With DFT (r2SCAN), we obtain for Mn$_{3}$AsS$_{2}$ (Immm, orthorhombic) a density of 4.80 g/cm³, a cohesive energy of 3.86 eV/atom and a states at Fermi level of 0.207 per eV per atom.
With DFT (r2SCAN), we obtain for Tm4N2S3 (C2/m) an energy of formation of -2.3 eV/atom.
With DFT (r2SCAN), we obtain for TiGeSi (Fdd2, orthorhombic) a bulk modulus of 135 GPa.
Calculations on MnO (P42/mnm) with r2SCAN+U+rVV10 yield a net moment of 0.0 μB/atom.
With r2SCAN+rVV10, we obtain for AlF$_{3}$·3H$_{2}$O (Pc, monoclinic) a net moment of 0.0 μB/atom.
With r2SCAN+U, we obtain for NiMn$_{2}$TeO$_{6}$ (P2$_{1}$/c, monoclinic) an energy of formation of -1.6 eV/atom.
With DFT (r2SCAN), we obtain for WC-type tungsten mononitride a density of 16.13 g/cm³, a cohesive energy of 6.53 eV/atom and a states at Fermi level of 0.492 per eV per atom. Experiment gives it a density of 15940 kg/m³ (hexagonal).
Calculations on V$_{7}$O$_{15}$ (P1, triclinic) with r2SCAN+U (remark: the magnetic order is undecided) yield a net moment of 0.0 μB/atom.
Calculations on Li$_{4}$Ti$_{3}$O$_{8}$ (F222, orthorhombic) with PBEsol, harmonic yield a lowest optical phonon at Γ (negative if imaginary) by PBEsol of -105 cm⁻¹, a highest phonon at Γ without the LO shift by PBEsol of 706 cm⁻¹, a lowest phonon among the waves that double the cell (negative if imaginary) by PBEsol of -100 cm⁻¹, a most imaginary phonon (negative, or 0 if there is none) by PBEsol of -105 cm⁻¹ and a top of the phonon spectrum by PBEsol of 766 cm⁻¹.
Calculations on (SCl$_{3}$)$_{2}$(S$_{2}$O$_{7}$) (C2, monoclinic) with r2SCAN+D4 yield a density of 2.08 g/cm³ and an energy above competing phases of 83 meV/atom.
Calculations on MnPd$_{2}$F$_{6}$ (Cmmm, orthorhombic) with r2SCAN+U yield a largest atomic moment of 4.19 μB, a magnetisation of 0.00 T and a lead of parallel spins over the best other order of -72 meV per magnetic atom.
With r2SCAN+U, we obtain for CoAl2O4 (Fd-3m) a bulk modulus of 211 GPa.
Calculations on Cu$_{3}$SiSe$_{4}$ (I-42m, tetragonal) with DFT-PBE yield a density of 5.25 g/cm³, a cohesive energy of 3.49 eV/atom and a states at Fermi level of 0.71 per eV per atom.
Calculations on TiWB$_{2}$ (Amm2, orthorhombic) with DFT (r2SCAN) yield a volume of 10 Å³/atom.
With DFT-PBE, we obtain for GdScBi (I4/mmm, tetragonal) a density of 8.09 g/cm³, an energy above competing phases of -14 meV/atom, a cohesive energy of 4.09 eV/atom and a states at Fermi level of 1.50 per eV per atom.
Calculations on Sr2GaCrO5 (Ima2) with r2SCAN+U yield a density of 5.25 g/cm³ and an energy above competing phases of -5 meV/atom.
With DFT (r2SCAN), we obtain for Ba$_{2}$La$_{2}$Rh$_{7}$ (P-3m1, trigonal) a shear modulus of 19 GPa and a Young's modulus of 51 GPa.
With G₀W₀@HSE06, we obtain for rock-salt BaO (Fm-3m) a least direct gap by G0W0 from HSE06 of 4.30 eV and an excess of the least direct gap over the band gap by G0W0 from HSE06 of 0.00 eV. In experiments on it, the smallest direct gap is 3.98 eV (NaCl type, single crystal, 2 K, direct gap at X point).
With r2SCAN+U+V (U and V by linear response), we obtain for SrOs$_{2}$O$_{6}$ (R32, rhombohedral) (element: Os) a largest moment of an atom by r2SCAN+U+V of 1.25 μB.
Calculations on Cs$_{2}$MoBr$_{6}$ (Fm-3m, cubic) with r2SCAN+U yield a density of 4.34 g/cm³ and an energy above competing phases of 5 meV/atom.
Calculations on LiScBr$_{4}$ (Pmc2$_{1}$, orthorhombic) with DD-r2SCANH with spin-orbit coupling yield an excess of the least direct gap over the band gap by DD-r2SCANH of 0.00 eV.
With DFT (r2SCAN), we obtain for Lu2YPt2 (P4/mbm) a density of 12.19 g/cm³, an energy above competing phases of 57 meV/atom, a cohesive energy of 5.96 eV/atom and a states at Fermi level of 0.48 per eV per atom.
Calculations on Y$_{6}$Fe$_{16}$Co$_{7}$ (Fm-3m, cubic) with DFT (r2SCAN) yield a volume of 15 Å³/atom.
With DFT (r2SCAN), we obtain for ordered Cd$_{0.2}$Zn$_{0.8}$Te (R3m, rhombohedral) a density of 5.63 g/cm³, an energy above competing phases of 13 meV/atom and a cohesive energy of 2.39 eV/atom.